{"compound": "rhombohedral Sr6LaPd17", "space_group": "R3m", "system": "neutral palladium vacancy", "method": "r2SCAN", "change of the net moment by a vacancy [μB]": 0.00}
{"compound": "tetragonal Fe5Si2B", "space_group": "I4/mcm", "method": "r2SCAN", "volume [Å³ per atom]": 10}
{"compound": "cubic Y2Pd2O7", "space_group": "Fd-3m", "method": "G0W0 from r2SCAN", "least direct gap by G0W0 from r2SCAN [eV]": 2.79, "excess of the least direct gap over the band gap by G0W0 from r2SCAN [eV]": 0.38}
{"compound": "KNi2O4", "space_group": "P21/m", "method": "r2SCAN+U", "free energy of adsorbed OH [eV]": 1.60}